Relaxed structures from a DFT study of these cases:
- an O vacancy with added F near the interface of amorphous Al2O3 on amorphous SiO2
- an O vacancy near the interface of amorphous Al2O3 on amorphous SiO2

They can include metastable forms and reference structures, such as a clean host or a free molecule. Learned potentials proposed many of the starting structures, and made any amorphous part.

A periodic cell (Al52FO147Si35, charge -1), relaxed in r2SCAN:
235
Lattice="11 0 0 0 11 0 0 0 24.3453" pbc="T T T"
Al 2.255 8.757 0.14
Al 5.491 0.929 0.181
Al 2.583 2.76 0.17
O 1.034 1.956 0.343
Si 7.133 7.339 0.329
O 3.216 5.996 0.419
O 4.082 8.918 0.355
Si 8.917 5.131 0.503
O 4.155 2.01 0.554
Al 6.04 4.801 0.727
Al 0.412 0.335 0.936
Al 10.659 2.915 0.935
O 1.813 10.232 0.91
O 8.199 8.324 1.137
Al 9.947 7.734 1.156
O 7.716 4.303 1.258
O 9.74 1.499 1.359
O 6.208 6.484 1.379
O 9.624 6.041 1.71
O 1.946 7.895 1.654
O 5.386 0.132 1.784
O 2.655 3.449 1.845
Al 2.646 6.36 2.017
Al 4.547 9.588 1.996
O 5.471 3.951 2.118
Al 4.22 2.791 2.234
O 0.05 3.693 2.484
O 10.613 8.553 2.485
O 5.909 8.595 2.609
Al 8.631 1.305 2.677
Al 7.624 9.133 2.668
Al 1.406 9.348 2.66
O 0.504 10.975 2.733
O 7.709 10.835 2.869
Al 7.111 4.059 3.116
Al 10.25 5.135 3.129
O 7.161 2.231 3.16
O 1.568 5.577 3.23
O 3.255 9.795 3.169
Al 1.676 3.732 3.297
O 3.874 6.607 3.304
Al 6.008 0.834 3.37
Al 5.617 6.92 3.399
O 4.456 1.86 3.712
O 8.757 4.388 3.787
O 8.505 8.254 3.897
Al 0.313 0.936 4.125
O 9.634 1.498 4.111
O 6.317 5.38 4.082
O 1.572 2.14 4.226
Al 10.361 7.975 4.227
O 1.075 8.632 4.372
O 3.063 4.029 4.456
O 10.281 6.22 4.492
O 5.566 10.576 4.563
Al 2.975 5.789 4.709
Al 3.867 10.14 4.795
Al 3.214 2.309 5.087
O 5.976 7.672 5.091
Al 9.133 5.08 5.512
Al 7.701 8.071 5.453
Al 9.279 2.349 5.594
O 0.245 10.891 5.567
O 3.043 0.474 5.67
O 10.537 3.574 5.729
O 3.504 8.657 5.689
Al 6.18 5.883 5.935
O 7.966 6.388 5.937
Al 1.781 8.322 5.925
O 4.285 5.899 5.96
O 8.014 9.797 5.972
O 8.127 3.548 6.149
O 1.795 6.553 6.063
O 10.092 8.372 6.139
Al 6.504 10.712 6.102
O 6.472 1.401 6.186
Al 9.704 10.262 6.442
Al 1.618 0.133 6.649
O 9.402 1.076 6.794
O 3.355 2.987 6.812
Al 4.733 7.992 6.861
Al 6.793 2.842 7.012
O 5.878 4.331 7.008
O 5.62 9.574 7.033
O 9.869 5.505 7.216
Al 4.164 4.62 7.324
Al 10.616 3.959 7.435
O 1.614 9.495 7.356
Al 9.884 7.219 7.531
O 6.04 6.921 7.553
O 1.154 1.417 7.757
O 1.275 4.253 7.828
Al 1.664 5.967 7.751
O 9.973 10.252 8.23
Al 2.301 2.836 8.29
O 3.314 5.965 8.305
Al 10.409 1.097 8.354
O 0.447 7.087 8.461
O 3.913 8.722 8.481
O 9.856 2.848 8.587
O 8.544 7.828 8.551
O 6.825 2.486 8.804
Al 5.512 9.644 8.804
O 7.203 10.497 8.914
Al 2.379 9.357 8.99
O 4.146 3.819 9.07
F 7.696 4.68 9.136
Al 6.966 6.923 9.098
Al 8.641 9.523 9.187
O 4.912 0.242 9.397
Al 5.876 3.953 9.607
Al 8.523 3.107 9.748
Al 6.59 0.887 9.9
O 6.098 8.328 9.873
O 2.378 10.876 9.908
O 1.839 2.746 10.001
O 5.58 5.68 10.017
Al 3.636 5.45 10.071
O 10.827 0.837 10.19
Al 0.646 6.908 10.247
O 1.692 5.479 10.253
O 1.828 8.266 10.359
O 8.325 1.394 10.454
Al 1.525 1.221 10.825
O 9.094 9.914 10.821
O 7.61 6.748 10.939
Al 4.024 10.947 10.922
Si 9.504 0.418 11.099
O 6.277 3.118 11.104
O 9.314 3.896 11.076
O 10.215 7.185 11.105
O 3.942 6.916 11.188
Al 5.776 7.214 11.258
Al 1.568 3.984 11.361
O 5.838 0.334 11.562
Si 2.912 8.091 11.637
O 3.385 4.236 11.688
O 3.741 9.429 11.754
O 3.059 1.06 11.953
Si 8.869 7.024 11.963
O 0.841 2.337 12.229
O 9.818 0.788 12.627
Si 8.825 4.206 12.591
Si 6.674 3.364 12.681
O 0.936 4.987 12.666
O 1.998 7.502 12.824
O 5.94 7.832 12.87
O 8.993 5.755 12.971
O 8.527 8.234 12.995
Si 6.153 0.449 13.167
Si 10.632 2.035 13.315
Si 3.83 4.185 13.27
O 6.856 1.892 13.391
O 5.449 4.22 13.369
Si 3.308 1.196 13.577
O 9.716 3.31 13.605
Si 1.671 6.068 13.577
Si 7.099 8.558 13.707
O 6.977 10.197 13.727
O 4.72 0.512 13.916
O 3.301 2.778 13.923
O 3.114 5.417 14.052
O 2.222 0.322 14.383
O 0.039 1.548 14.793
O 0.704 6.494 14.778
O 7.071 8.045 15.25
Si 1.121 0.622 15.533
Si 0.043 6.568 16.222
O 0.473 10.298 16.158
O 9.873 5.468 16.453
O 10.382 8.024 16.5
O 1.835 1.407 16.722
Si 6.926 7.982 16.85
O 1.221 6.312 17.287
O 5.483 7.378 17.292
Si 10.789 9.369 17.293
O 7.162 9.528 17.388
O 7.886 6.835 17.479
O 8.229 1.291 17.587
O 1.792 3.764 17.678
Si 8.89 5.605 17.742
O 8.209 4.118 17.94
O 3.259 8.315 17.976
O 9.556 10.111 18.012
Si 1.915 2.221 18.09
Si 8.065 10.707 18.101
Si 1.935 5.258 18.258
O 3.5 5.696 18.276
Si 4.3 7.122 18.339
O 0.756 8.972 18.515
Si 8.049 2.621 18.57
O 3.351 1.939 18.784
O 9.784 6.121 19.001
Si 2.253 8.942 19.067
O 0.806 1.681 19.166
O 6.549 2.378 19.171
O 2.687 10.451 19.343
O 7.412 10.918 19.587
O 1.151 5.229 19.686
O 9.091 2.523 19.831
Si 3.393 0.769 19.909
O 4.779 7.218 19.904
Si 6.385 1.069 20.138
O 4.915 0.43 20.187
Si 10.724 5.76 20.277
O 2.391 8.011 20.387
Si 0.864 1.422 20.792
O 9.761 4.753 21.098
Si 3.728 7.459 21.138
O 2.451 1.248 21.162
Si 9.662 3.172 21.22
O 0 0.177 21.324
O 0.113 6.85 21.362
O 0.19 2.702 21.493
O 6.606 1.577 21.632
O 4.319 8.666 22.04
O 3.503 6.168 22.069
O 10.002 8.97 22.05
O 8.557 0.15 22.475
O 8.729 2.766 22.466
Si 10.046 10.517 22.483
Si 0.094 7.888 22.583
Si 7.743 1.514 22.765
O 1.582 8.417 22.949
O 2.727 3.911 23.263
O 5.325 10.707 23.331
Si 3.652 5.222 23.4
Si 5.053 9.158 23.357
O 5.222 4.815 23.585
O 6.358 8.228 23.612
O 8.043 6.187 23.944
O 10.546 7.306 23.982
O 10.564 10.575 23.983
O 7.031 1.659 24.202
O 10.034 4.177 24.281

A periodic cell (Al52FO147Si35, charge +1), relaxed in HSE06:
235
Lattice="11 0 0 0 11 0 0 0 24.3453" pbc="T T T"
Al 5.439 1.049 0.076
Al 2.51 2.846 0.074
O 0.966 2.021 0.255
O 3.049 6.098 0.331
Si 7.081 7.466 0.274
O 3.994 8.925 0.252
O 4.121 2.155 0.454
Si 8.864 5.231 0.457
Al 5.974 4.853 0.603
O 2.207 10.576 0.635
Al 0.523 0.386 0.85
Al 10.537 2.913 0.847
O 7.631 4.413 1.186
O 6.029 6.584 1.197
Al 9.866 7.789 1.177
O 8.103 8.35 1.228
O 9.711 1.432 1.271
Al 3.733 10.238 1.526
O 1.837 8.116 1.557
O 5.179 0.234 1.694
O 9.526 6.096 1.697
O 2.583 3.513 1.75
Al 2.397 6.453 1.883
Al 4.168 2.916 2.138
O 5.413 4.096 2.069
O 10.889 3.608 2.43
Al 8.574 1.29 2.584
O 10.54 8.525 2.565
O 0.56 10.903 2.591
Al 7.474 9.119 2.81
Al 1.262 9.247 2.83
O 7.557 10.865 2.772
O 1.218 5.595 2.894
Al 5.415 6.819 2.926
Al 7.118 4.148 3.011
Al 10.303 5.201 3.044
O 5.901 8.462 3.029
O 7.13 2.293 3.053
Al 1.532 3.747 3.149
O 3.067 9.95 3.122
Al 5.963 0.885 3.223
O 3.658 6.574 3.195
O 4.401 1.975 3.611
O 8.734 4.449 3.742
O 6.288 5.599 3.918
Al 0.302 0.911 3.988
O 9.605 1.447 4.03
O 1.548 2.115 4.041
O 8.47 8.428 4.075
Al 10.251 7.995 4.289
O 2.817 4.12 4.357
O 10.255 6.261 4.456
O 1.019 8.568 4.457
Al 3.884 10.337 4.625
O 5.582 10.838 4.636
Al 3.022 5.805 4.729
Al 3.138 2.399 4.972
Al 9.163 5.17 5.444
Al 9.37 2.437 5.478
O 0.279 10.892 5.473
O 3.028 0.58 5.571
O 10.673 3.604 5.601
O 3.566 8.861 5.578
Al 6.184 5.925 5.736
Al 7.794 8.186 5.7
O 4.358 5.759 5.831
O 7.95 6.404 5.888
Al 1.894 8.375 5.925
O 8.3 3.663 6.145
O 1.955 6.626 6.102
O 7.979 9.982 6.12
Al 6.519 0.014 6.181
O 6.067 7.729 6.157
O 9.97 8.438 6.164
Al 9.709 10.406 6.409
O 6.579 1.65 6.537
Al 1.65 0.176 6.562
O 9.541 1.203 6.72
O 3.418 3.05 6.684
Al 4.712 8.558 6.865
O 6.027 4.575 7.008
O 10.046 5.601 7.078
Al 7.02 3.152 7.173
O 5.595 10.018 7.239
Al 10.738 4.026 7.298
Al 4.287 4.587 7.258
O 1.714 9.545 7.333
Al 10.078 7.266 7.518
O 1.282 1.445 7.707
O 1.386 4.286 7.779
Al 1.839 5.977 7.804
O 10.088 10.414 8.184
Al 10.558 1.21 8.288
Al 2.437 2.872 8.25
O 3.51 5.892 8.334
O 9.998 2.929 8.519
O 0.599 7.123 8.461
O 3.995 8.775 8.506
O 8.833 8.007 8.588
F 7.964 5.488 8.751
O 7.169 3.069 8.988
O 4.169 3.637 8.985
Al 2.432 9.401 9.006
Al 5.678 9.647 8.978
Al 8.877 9.678 9.223
O 7.303 10.438 9.288
Al 7.637 6.99 9.383
O 6.197 7.981 9.636
O 5.042 0.173 9.692
Al 8.79 3.093 9.791
Al 5.713 3.655 9.865
O 1.881 2.753 9.952
O 2.457 10.872 9.966
Al 3.674 5.38 10.142
O 10.908 0.946 10.164
O 1.75 5.489 10.208
Al 0.726 6.936 10.266
Al 6.638 0.728 10.432
O 5.558 5.299 10.419
O 1.912 8.28 10.352
O 8.419 1.446 10.609
Al 1.625 1.251 10.826
O 9.666 4.059 10.938
O 9.358 9.947 10.857
Si 9.676 0.464 11.149
O 7.771 6.763 11.107
O 3.994 6.911 11.127
O 10.303 7.292 11.123
Al 4.036 10.847 11.098
O 5.922 2.435 11.161
Al 5.842 6.981 11.244
Al 1.518 3.97 11.296
O 3.312 4.153 11.707
Si 2.947 8.029 11.657
O 3.727 9.36 11.911
O 5.903 10.943 11.888
O 3.103 1.015 12.043
Si 9.044 7.111 12.104
O 0.909 2.346 12.202
O 7.577 3.986 12.343
Si 9.159 4.316 12.461
O 0.887 4.968 12.601
O 10.002 0.743 12.683
Si 6.408 2.975 12.678
O 1.993 7.39 12.771
O 6.018 7.737 12.811
O 9.272 5.804 13.016
O 8.573 8.272 13.114
Si 10.754 2.036 13.341
Si 3.672 4.026 13.31
O 5.275 3.856 13.397
Si 6.117 0.234 13.473
O 6.888 1.677 13.512
O 9.77 3.276 13.505
Si 1.626 5.998 13.571
Si 3.236 1.105 13.686
Si 7.09 8.396 13.812
O 3.077 2.68 14.009
O 4.665 0.509 14.118
O 3.045 5.315 14.055
O 6.878 9.999 14.115
O 2.133 0.175 14.387
O 0.14 1.659 14.842
O 0.667 6.433 14.759
O 7.067 7.712 15.268
Si 1.083 0.57 15.566
O 0.278 10.313 16.118
Si 0.01 6.481 16.217
O 9.817 5.404 16.414
O 10.39 7.948 16.489
O 1.895 1.255 16.751
Si 6.887 7.795 16.871
O 1.185 6.166 17.26
O 5.431 7.21 17.256
Si 10.729 9.314 17.269
O 7.111 9.367 17.331
O 8.174 1.141 17.568
O 7.834 6.686 17.562
O 1.678 3.627 17.718
Si 8.87 5.471 17.736
O 8.228 3.967 17.907
O 3.189 8.145 17.881
O 9.477 9.953 18.033
Si 1.897 2.093 18.113
Si 7.992 10.552 18.071
Si 1.892 5.131 18.256
O 3.462 5.543 18.255
Si 4.238 6.979 18.29
O 0.771 9.014 18.446
Si 8.052 2.48 18.547
O 3.328 1.92 18.846
O 9.788 5.987 18.973
Si 2.274 8.908 18.958
O 0.797 1.457 19.148
O 6.571 2.268 19.196
O 2.845 10.382 19.15
O 7.341 10.758 19.552
O 1.155 5.184 19.703
O 9.112 2.384 19.797
O 4.719 7.159 19.843
Si 3.406 0.681 19.888
Si 6.402 0.954 20.143
O 4.91 0.41 20.271
Si 10.706 5.664 20.265
O 2.365 8.063 20.335
Si 0.849 1.261 20.776
O 2.417 1.017 21.149
O 9.763 4.631 21.067
Si 3.695 7.489 21.066
Si 9.7 3.051 21.163
O 10.945 0.09 21.408
O 0.236 2.601 21.412
O 0.018 6.768 21.367
O 6.741 1.39 21.634
O 3.411 6.23 22.011
O 4.339 8.679 21.961
O 9.893 8.886 22.113
O 8.824 2.643 22.452
Si 0.005 7.799 22.58
Si 10.074 10.401 22.593
O 8.628 0.066 22.812
Si 7.809 1.448 22.814
O 1.484 8.392 22.867
O 2.593 3.997 23.181
Si 3.518 5.301 23.331
Si 4.991 9.229 23.295
O 5.145 10.798 23.302
O 5.076 4.857 23.528
O 6.367 8.421 23.587
O 7.972 6.292 23.914
O 10.51 7.28 24.032
O 10.779 10.338 24.051
O 7.005 1.721 24.189
O 9.933 4.225 24.247
Al 2.169 8.881 24.325

A periodic cell (Al52FO147Si35, net moment 1 μB), relaxed in HSE06:
235
Lattice="11 0 0 0 11 0 0 0 24.3453" pbc="T T T"
Al 2.154 8.891 0.003
Al 5.419 1.043 0.098
Al 2.493 2.843 0.088
O 0.95 2.014 0.271
O 3.039 6.094 0.343
Si 7.064 7.443 0.294
O 3.982 8.913 0.281
O 4.101 2.15 0.462
Si 8.838 5.203 0.462
Al 5.954 4.83 0.619
O 2.215 10.581 0.662
Al 0.53 0.381 0.884
Al 10.517 2.897 0.87
O 7.609 4.388 1.19
O 6.013 6.556 1.209
Al 9.848 7.772 1.192
O 8.091 8.335 1.233
O 9.69 1.419 1.291
O 1.819 8.112 1.568
Al 3.731 10.214 1.569
O 5.162 0.234 1.71
O 9.515 6.076 1.686
O 2.563 3.506 1.758
Al 2.381 6.448 1.898
O 5.391 4.072 2.076
Al 4.142 2.902 2.157
O 10.868 3.597 2.442
Al 8.556 1.28 2.612
O 10.525 8.504 2.579
O 0.544 10.887 2.614
Al 7.451 9.108 2.818
O 7.54 10.853 2.785
O 1.187 5.587 2.875
Al 5.396 6.814 2.949
Al 1.241 9.227 2.861
Al 7.091 4.135 3.032
Al 10.277 5.19 3.05
O 5.865 8.466 2.961
O 7.105 2.279 3.061
O 3.042 9.928 3.149
Al 1.511 3.746 3.158
O 3.635 6.568 3.212
Al 5.937 0.875 3.252
O 4.374 1.962 3.626
O 8.71 4.447 3.731
O 6.252 5.575 3.925
Al 0.281 0.897 4.014
O 9.586 1.437 4.05
O 1.523 2.11 4.04
O 8.443 8.387 4.065
Al 10.225 7.972 4.312
O 2.798 4.12 4.354
O 10.242 6.237 4.465
O 0.99 8.55 4.481
O 5.545 10.796 4.627
Al 3.847 10.309 4.664
Al 3.008 5.801 4.76
Al 3.103 2.387 4.985
Al 9.35 2.398 5.521
Al 9.144 5.136 5.453
O 0.244 10.877 5.491
O 2.984 0.564 5.581
O 10.642 3.581 5.622
O 3.525 8.831 5.597
Al 7.774 8.15 5.7
Al 6.164 5.904 5.763
O 4.334 5.76 5.868
O 7.925 6.367 5.875
O 6.022 7.735 5.997
Al 1.857 8.358 5.961
O 8.267 3.633 6.132
O 1.926 6.604 6.109
O 7.966 9.949 6.096
O 9.935 8.404 6.174
Al 6.503 10.958 6.168
O 6.566 1.608 6.444
Al 9.68 10.377 6.455
Al 1.608 0.171 6.589
O 3.357 3.036 6.674
O 9.507 1.171 6.759
Al 4.704 8.492 6.859
O 5.988 4.499 6.977
O 9.997 5.576 7.09
Al 6.992 3.083 7.152
O 5.575 9.965 7.214
Al 10.7 4.003 7.328
Al 4.251 4.554 7.271
O 1.677 9.543 7.348
Al 10.03 7.24 7.545
O 1.233 1.434 7.73
O 1.35 4.272 7.79
Al 1.805 5.957 7.818
O 10.047 10.369 8.222
Al 2.393 2.855 8.273
Al 10.5 1.194 8.354
O 3.467 5.854 8.356
O 0.579 7.128 8.441
O 9.97 2.92 8.543
O 3.963 8.747 8.484
O 8.807 7.915 8.643
O 7.125 3.01 8.944
O 4.118 3.578 8.944
Al 2.428 9.408 9.007
Al 5.678 9.648 8.966
Al 7.476 6.784 9.222
O 7.306 10.474 9.189
Al 8.821 9.599 9.256
F 8.518 5.077 9.351
O 5.04 0.195 9.628
O 6.177 8.079 9.715
Al 8.795 3.344 9.834
Al 5.677 3.656 9.773
O 1.815 2.748 9.974
O 2.467 10.883 9.963
O 10.912 0.897 10.2
Al 3.62 5.369 10.171
O 1.677 5.505 10.223
Al 0.688 6.964 10.243
Al 6.668 0.787 10.306
O 5.528 5.299 10.354
O 1.885 8.296 10.352
O 8.427 1.492 10.554
Al 1.623 1.241 10.856
O 9.269 9.961 10.882
O 10.135 3.902 11.028
O 7.7 6.749 11.043
Si 9.621 0.482 11.135
O 5.882 2.442 11.073
O 3.973 6.91 11.127
O 10.274 7.271 11.119
Al 4.073 10.867 11.059
Al 5.828 7.053 11.206
Al 1.304 3.972 11.267
O 3.273 4.174 11.64
Si 2.941 8.047 11.643
O 5.953 10.983 11.803
O 7.829 3.809 11.928
O 3.732 9.378 11.874
O 3.157 1.034 12.024
Si 8.972 7.062 12.03
O 0.94 2.261 12.3
Si 9.366 4.253 12.427
Si 6.518 3.021 12.485
O 9.916 0.746 12.687
O 0.907 4.949 12.69
O 1.998 7.415 12.775
O 5.987 7.781 12.8
O 9.218 5.744 12.947
O 8.56 8.205 13.089
O 5.441 4.016 13.17
Si 3.798 4.094 13.185
Si 6.197 0.287 13.376
O 6.934 1.758 13.408
Si 10.735 1.968 13.377
O 9.791 3.252 13.594
Si 1.705 6.006 13.572
Si 3.346 1.166 13.652
Si 7.088 8.432 13.762
O 3.304 2.749 13.962
O 3.17 5.364 13.978
O 6.968 10.056 14.027
O 4.76 0.52 14.068
O 2.25 0.283 14.424
O 0.785 6.428 14.806
O 0.094 1.545 14.877
O 7.031 7.779 15.241
Si 1.158 0.571 15.581
O 0.479 10.236 16.13
Si 0.06 6.495 16.22
O 9.877 5.403 16.419
O 10.4 7.952 16.469
O 1.872 1.32 16.79
Si 6.909 7.839 16.839
O 1.204 6.239 17.314
O 5.462 7.275 17.292
Si 10.787 9.305 17.251
O 7.164 9.404 17.306
O 8.191 1.189 17.547
O 7.864 6.71 17.494
O 1.747 3.699 17.734
Si 8.894 5.5 17.713
O 8.231 4.005 17.904
O 3.244 8.257 17.942
O 9.54 10.031 17.948
Si 8.042 10.592 18.028
Si 1.92 2.163 18.139
Si 1.923 5.199 18.29
O 3.484 5.634 18.296
Si 4.272 7.063 18.33
Si 8.061 2.513 18.541
O 0.754 8.955 18.482
O 3.36 1.938 18.841
O 9.79 6.027 18.962
Si 2.253 8.931 19.015
O 0.822 1.59 19.21
O 6.588 2.276 19.203
O 2.711 10.435 19.276
O 7.393 10.772 19.516
O 1.162 5.218 19.727
O 9.126 2.419 19.784
Si 3.408 0.725 19.913
O 4.755 7.208 19.886
Si 6.415 0.932 20.113
O 4.922 0.367 20.187
Si 10.705 5.71 20.259
O 2.367 8.038 20.357
Si 0.884 1.339 20.829
O 9.767 4.672 21.052
Si 3.702 7.491 21.097
O 2.472 1.165 21.187
Si 9.658 3.098 21.168
O 0.066 0.086 21.422
O 10.993 6.819 21.36
O 0.163 2.602 21.511
O 6.71 1.31 21.626
O 3.421 6.218 22.021
O 4.312 8.687 21.998
O 9.897 8.942 22.114
O 8.672 2.77 22.396
Si 10.989 7.836 22.587
Si 10.132 10.45 22.594
O 8.725 0.195 22.782
Si 7.78 1.491 22.794
O 1.478 8.401 22.882
O 2.571 3.995 23.192
Si 3.507 5.292 23.349
Si 4.979 9.22 23.332
O 5.137 10.787 23.325
O 5.061 4.835 23.539
O 6.351 8.401 23.604
O 7.953 6.273 23.921
O 10.481 7.307 24.027
O 10.803 10.349 24.062
O 6.977 1.723 24.171
O 9.908 4.195 24.25

A periodic cell (Al52FO147Si35, charge -1), relaxed in HSE06:
235
Lattice="11 0 0 0 11 0 0 0 24.3453" pbc="T T T"
Al 5.495 0.976 0.192
Al 2.587 2.801 0.2
Al 2.245 8.797 0.153
O 1.033 2.011 0.371
Si 7.138 7.401 0.352
O 4.076 8.972 0.375
Si 8.895 5.179 0.507
O 3.257 6.027 0.453
O 4.158 2.05 0.583
Al 6.024 4.869 0.746
O 1.767 10.26 0.915
Al 0.392 0.391 0.954
Al 10.666 2.976 0.96
Al 9.946 7.764 1.173
O 8.207 8.374 1.161
O 7.694 4.361 1.266
O 9.755 1.56 1.399
O 6.21 6.548 1.397
O 9.59 6.079 1.726
O 1.948 7.934 1.662
O 5.419 0.181 1.798
O 2.657 3.49 1.867
Al 2.686 6.424 2.04
Al 4.569 9.647 2.006
O 5.456 4.012 2.131
Al 4.221 2.835 2.255
O 0.06 3.792 2.494
O 10.612 8.591 2.494
O 5.926 8.65 2.641
Al 8.638 1.353 2.704
Al 7.642 9.185 2.698
Al 1.398 9.399 2.657
O 0.507 0.034 2.753
O 7.728 10.881 2.913
O 7.158 2.28 3.114
Al 7.09 4.096 3.101
Al 10.162 5.155 3.149
O 3.25 9.859 3.139
Al 1.692 3.822 3.314
O 1.647 5.651 3.272
O 3.913 6.692 3.326
Al 6.026 0.891 3.408
Al 5.643 6.989 3.408
O 4.462 1.901 3.723
O 8.71 4.408 3.823
O 8.507 8.274 3.912
Al 0.311 1.011 4.138
O 9.629 1.561 4.14
O 6.316 5.437 4.07
O 1.561 2.23 4.234
Al 10.374 8.002 4.23
O 1.081 8.668 4.372
O 3.111 4.09 4.461
O 10.272 6.242 4.495
O 5.553 10.6 4.557
Al 3.006 5.851 4.71
Al 3.851 10.214 4.758
Al 3.206 2.365 5.082
O 6.012 7.709 5.168
Al 7.766 8.109 5.5
O 3.032 0.526 5.638
Al 9.229 2.394 5.628
Al 9.134 5.098 5.563
O 3.527 8.726 5.639
O 0.256 10.943 5.564
O 10.495 3.638 5.728
Al 6.198 5.867 5.884
Al 1.821 8.369 5.912
O 6.646 1.452 5.955
O 4.325 6.01 6.009
O 7.952 6.404 5.963
O 8.042 9.85 5.974
O 1.849 6.605 6.07
O 10.073 8.408 6.112
Al 6.53 10.755 6.069
O 8.121 3.611 6.229
Al 9.724 10.333 6.44
Al 1.635 0.171 6.642
O 9.441 1.137 6.818
O 3.361 3.012 6.777
Al 4.764 8.049 6.779
Al 6.737 2.835 6.971
O 5.856 4.371 6.962
O 5.662 9.621 7.038
Al 4.149 4.629 7.328
O 9.884 5.562 7.252
O 1.633 9.53 7.33
Al 10.662 4.014 7.424
Al 9.949 7.286 7.526
O 1.209 1.435 7.768
O 1.322 4.289 7.794
Al 1.721 6 7.757
O 10.008 10.32 8.224
Al 2.357 2.874 8.338
Al 10.474 1.142 8.358
O 3.349 5.937 8.355
O 0.508 7.146 8.42
O 3.913 8.718 8.401
O 8.605 7.983 8.479
O 6.424 2.333 8.624
O 9.975 2.895 8.601
Al 5.499 9.646 8.816
Al 7.014 7.108 8.851
O 3.988 3.719 9.032
Al 2.393 9.355 8.97
O 7.158 10.554 8.967
Al 8.644 9.648 9.16
O 4.823 0.175 9.437
F 7.73 4.25 9.462
Al 5.752 3.711 9.604
O 6.05 8.26 9.83
Al 6.446 0.977 9.913
O 2.333 10.828 9.95
O 1.728 2.727 10.015
Al 8.96 3.183 10.006
Al 3.574 5.327 10.134
O 10.803 0.871 10.217
O 5.476 5.361 10.204
Al 0.656 6.947 10.207
O 1.609 5.475 10.252
O 1.863 8.252 10.333
O 8.347 1.535 10.435
O 7.645 6.697 10.782
O 9.045 9.985 10.81
Al 1.53 1.195 10.86
O 5.888 2.599 10.999
O 10.195 7.286 10.976
Al 4 10.851 10.972
Si 9.461 0.475 11.095
O 10.128 3.945 11.096
O 3.93 6.858 11.13
Al 5.796 6.993 11.151
Al 1.307 3.974 11.315
O 5.811 0.103 11.587
Si 2.923 8.019 11.618
O 3.215 4.167 11.668
Si 8.86 7.056 11.829
O 3.705 9.361 11.827
O 3.066 1.007 11.97
O 7.851 3.786 12.098
O 0.854 2.19 12.332
Si 6.471 3.04 12.462
Si 9.357 4.295 12.518
O 9.7 0.816 12.64
O 0.87 4.938 12.742
O 1.981 7.41 12.773
O 5.954 7.606 12.789
O 9.172 5.824 12.863
O 8.468 8.204 12.902
Si 6.088 0.271 13.176
O 5.401 4.03 13.177
Si 3.765 4.084 13.198
O 6.823 1.724 13.335
Si 10.629 1.929 13.383
Si 3.278 1.137 13.592
Si 1.689 6.014 13.585
O 9.838 3.304 13.678
Si 7.039 8.397 13.659
O 6.859 10.021 13.789
O 4.679 0.442 13.95
O 3.275 2.714 13.939
O 3.135 5.345 14.011
O 2.187 0.277 14.402
O 10.93 1.363 14.849
O 0.782 6.484 14.815
O 7.047 7.87 15.202
Si 1.113 0.559 15.574
Si 0.089 6.545 16.241
O 0.577 10.228 16.268
O 9.925 5.436 16.446
O 10.407 7.988 16.519
O 1.801 1.461 16.689
Si 6.941 7.911 16.805
O 1.255 6.306 17.316
O 5.498 7.364 17.316
Si 10.814 9.308 17.349
O 7.219 9.469 17.291
O 7.894 6.768 17.446
O 8.259 1.24 17.552
O 1.808 3.774 17.725
Si 8.916 5.559 17.716
O 8.241 4.068 17.888
O 3.279 8.308 18.014
O 9.573 10.066 18.028
Si 1.914 2.222 18.08
Si 8.077 10.653 18.05
Si 1.959 5.263 18.3
O 3.523 5.696 18.328
Si 4.324 7.12 18.372
Si 8.069 2.575 18.522
O 0.751 8.889 18.585
O 3.353 1.909 18.746
O 9.789 6.087 18.984
O 6.564 2.333 19.103
Si 2.26 8.92 19.099
O 0.812 1.667 19.152
O 2.654 10.443 19.343
O 7.378 10.861 19.514
O 1.163 5.258 19.718
O 9.095 2.508 19.795
Si 3.386 0.756 19.883
O 4.811 7.226 19.933
O 4.907 0.407 20.142
Si 6.382 1.031 20.074
Si 10.719 5.768 20.278
O 2.424 8.013 20.426
Si 0.87 1.417 20.776
O 2.46 1.259 21.136
O 9.764 4.745 21.08
Si 9.658 3.165 21.181
Si 3.764 7.469 21.164
O 0.021 0.173 21.325
O 0.069 6.869 21.368
O 0.182 2.694 21.463
O 6.613 1.549 21.562
O 3.523 6.188 22.096
O 4.341 8.679 22.067
O 10.002 8.993 22.09
O 8.56 0.165 22.439
O 8.713 2.774 22.419
Si 10.05 10.546 22.487
Si 0.081 7.895 22.601
Si 7.731 1.52 22.712
O 1.566 8.42 22.974
O 2.733 3.95 23.296
O 5.282 10.761 23.342
Si 3.666 5.252 23.428
Si 5.048 9.21 23.38
O 5.234 4.844 23.597
O 6.366 8.31 23.655
O 8.026 6.242 23.957
O 10.533 7.315 24.001
O 10.543 10.659 23.988
O 7.023 1.683 24.144
O 9.999 4.208 24.297
